First-principles data

crystalline MoTiC$_2$ on a ZrO$_2$ substrate, interfacial oxygen 4.5 nm⁻² was studied in r2SCAN (remark: a learned potential made the glass; this method failed its lab check), where its effective work function equals 3.978 eV.

Within r2SCAN, Co$_3$Bi on a ZrO$_2$ substrate (remark: a learned potential made the glass; this method failed a lab check: effective work function on HfO₂) is found to have an effective work function of 4.362 eV.

Within r2SCAN, Ru$_3$Tc on a ZrO$_2$ substrate (remark: a learned potential made the glass; this method failed a lab check: effective work function on HfO₂) is found to have an effective work function of 4.374 eV.

Within r2SCAN, crystalline Zr$_3$Lu on a HfSiO$_4$ substrate, interfacial oxygen 4.5 nm⁻² (remark: a learned potential made the glass; this method failed its lab check) is found to have an effective work function of 3.650 eV.

Within r2SCAN, crystalline Mo3Ta on amorphous HfSiO4 (remark: a learned potential made the glass; this method failed its lab check) is found to have an effective work function of 4.197 eV.

crystalline Mo$_3$TaN$_4$ on an Al$_2$O$_3$ substrate, interfacial oxygen 7 nm⁻² was studied in r2SCAN (remark: a learned potential made the glass; this method failed its lab check), where its effective work function equals 5.614 eV.

Within r2SCAN, CdOs on a HfO$_2$ substrate (remark: a learned potential made the glass; this method failed a lab check: effective work function on HfO₂) is found to have an effective work function of 3.833 eV.

crystalline HfZrN$_2$ on a HfO$_2$ substrate, interfacial oxygen 4.5 nm⁻² was studied in r2SCAN (remark: a learned potential made the glass; this method failed its lab check), where its effective work function equals 4.065 eV.

Within r2SCAN, SnTi on a HfO$_2$ substrate (remark: a learned potential made the glass; this method failed a lab check: effective work function on HfO₂) is found to have an effective work function of 3.770 eV.

crystalline TaTiC2 on amorphous HfO2 was studied in r2SCAN (remark: a learned potential made the glass; this method failed its lab check), where its effective work function equals 3.966 eV.

largely disordered LuNi on a ZrO$_2$ substrate was studied in r2SCAN (remark: a learned potential made the glass; this method failed its lab check), where its effective work function equals 3.408 eV.

Within r2SCAN, AuNi on a HfO$_2$ substrate (remark: a learned potential made the glass; this method failed a lab check: effective work function on HfO₂) is found to have an effective work function of 4.607 eV.